Re3S4Br (No. 2); DFT (PBE); net magnetization 0.0 Bohr magnetons per atom
IrCaO4 (No. 14); DFT (r2SCAN); net magnetization 0.0 Bohr magnetons per atom
LuRbBr4 (No. 36); DFT (PBE); net magnetization 0.0 Bohr magnetons per atom
Th2AsP2 (No. 129); rev-vdW-DF2; net magnetization 0.0 Bohr magnetons per atom
W2TiB6 (No. 194); DFT (PBE); net magnetization 0.0 Bohr magnetons per atom
CoNa2O3 (No. 70); r²SCAN+U; net magnetization 0.0 Bohr magnetons per atom
Li3SbO3 (No. 148); DFT (r2SCAN); net magnetization 0.0 Bohr magnetons per atom
LiSr5Si2Bi (Imm2); DFT (r2SCAN); net magnetization 0.0 Bohr magnetons per atom
BeLaSi (No. 194); DFT (r2SCAN); net magnetization 0.2 Bohr magnetons per atom
LuAsOBr (P-3m1); r²SCAN+rVV10; net magnetization 0.0 Bohr magnetons per atom
Li3ScO2N6 (No. 12); DFT (r2SCAN); net magnetization 0.0 Bohr magnetons per atom
NbScLaNaO6 (No. 12); DFT (r2SCAN); net magnetization 0.0 Bohr magnetons per atom
SnAgLu (No. 216); DFT (r2SCAN); net magnetization 0.0 Bohr magnetons per atom
potassium auride (No. 225); r²SCAN+rVV10; net magnetization 0.0 Bohr magnetons per atom
In2IrBa (No. 63); DFT (PBE); net magnetization 0.0 Bohr magnetons per atom
CoFeO4H (No. 12); r²SCAN+rVV10; net magnetization 0.6 Bohr magnetons per atom